compound, symmetry, system, theory, remark, result
monoclinic ZrO2, P21/c, C on O's site next to Sc on Zr's site, DFT-r2SCAN, C_O–Sc_Zr(+3) has rearranged away from the named sites; the host may rearrange around C_O(+4), association energy for (C_{O}-Sc_{Zr})••• formed from C_{O}•••• + Sc_{Zr}′ (positive means attraction) 1.52 eV
alpha-Al2O3, R-3c, C on O's site next to Zr on Al's site, PBE0, C_O–Zr_Al(+4) may not be converged; the host may rearrange around C_O–Zr_Al(+4), association energy for (C_{O}-Zr_{Al})•••• formed from C_{O}••• + Zr_{Al}• (positive means attraction) -1.07 eV
wurtzite GaN, P63mc, As on N's site next to Sc on Ga's site, DFT-r2SCAN, -, association energy for (As_{N}-Sc_{Ga})• formed from As_{N}• + Sc_{Ga}× (positive means attraction) -0.08 eV; association energy for (As_{N}-Sc_{Ga})× formed from As_{N}× + Sc_{Ga}× (positive means attraction) -0.14 eV
alpha-quartz O₂Si, "P3₂21, trigonal", hafnium–lithium defect pair (Hf_{Si}–Liᵢ), DFT-r2SCAN, the host may rearrange around Hf_Si–Li_i(-1); the host may rearrange around Li_i(-1), association energy for (Hf_{Si}-Liᵢ)′ formed from Hf_{Si}× + Liᵢ′ (positive means attraction) 1.18 eV
zinc-blende SiGe, F-43m, "As on Si's site next to P on Ge's site, an ordered alloy", DFT-HSE06, As_Si–P_Ge(+2) can rearrange into a lower defect; As_Si–P_Ge can rearrange into a lower defect, association energy for E_F at the VBM (positive means attraction) -0.72 eV
monoclinic HfO₂, -, hafnium–oxygen divacancy (V_{Hf}–V_{O}), PBE0, v_Hf(-4) may not be converged, association energy for (V_{Hf}-V_{O})′′ formed from V_{Hf}′′′′ + V_{O}•• (positive means attraction) 3.45 eV; association energy for (V_{Hf}-V_{O})′′′ formed from V_{Hf}′′′′ + V_{O}• (positive means attraction) 1.93 eV
4H-SiC, P63mc, P on C's site next to interstitial C, DFT-HSE06, -, association energy for (P_{C}-Cᵢ)•• formed from P_{C}• + Cᵢ• (positive means attraction) -0.30 eV; association energy for (P_{C}-Cᵢ)• formed from P_{C}• + Cᵢ× (positive means attraction) 0.10 eV; association energy for (P_{C}-Cᵢ)′ formed from P_{C}• + Cᵢ′′ (positive means attraction) 1.01 eV
monoclinic Ga₂O₃, -, nitrogen–silicon defect pair (N_{O}–Si_{Ga}), PBE0, N_O–Si_Ga(+5) is lower with its parts further apart; N_O–Si_Ga(+5) has rearranged away from the named sites; the host may rearrange around N_O–Si_Ga(+5); N_O–Si_Ga(+5) may not be converged, association energy for (N_{O}-Si_{Ga})••••• formed from N_{O}•••• + Si_{Ga}• (positive means attraction) -1.63 eV
ZrSiO4, I41/amd, vacancy of O next to a vacancy of Si, DFT-HSE06, v_O–v_Si can rearrange into a lower defect; v_Si can rearrange into a lower defect, association energy for (V_{O}-V_{Si})′′ formed from V_{O}•• + V_{Si}′′′′ (positive means attraction) 5.58 eV; association energy for (V_{O}-V_{Si})′′′ formed from V_{O}• + V_{Si}′′′′ (positive means attraction) 3.53 eV
monoclinic GaInO₄Zn, "P2/m, monoclinic", "nitrogen–tungsten defect pair (N_{O}–W_{In}), chemically ordered alloy", PBE0, N_O–W_In(+5) is lower with its parts further apart; the host may rearrange around N_O–W_In(+5); N_O–W_In(+5) may not be converged; the host may rearrange around N_O(+2); W_In(+3) may not be converged, association energy for (N_{O}-W_{In})••••• formed from N_{O}•• + W_{In}••• (positive means attraction) -0.67 eV
HfZrO4, Pc, "Al on Hf's site next to Y on Zr's site, an ordered alloy", DFT-r2SCAN, the host may rearrange around Al_Hf–Y_Zr(0), association energy for (Al_{Hf}-Y_{Zr})× formed from Al_{Hf}× + Y_{Zr}× (positive means attraction) 0.80 eV
AsGa, -, oxygen–oxygen defect pair (O_{As}–O_{As}), DFT-r2SCAN, -, association energy for (O_{As}-O_{As})•• formed from O_{As}• + O_{As}• (positive means attraction) 0.06 eV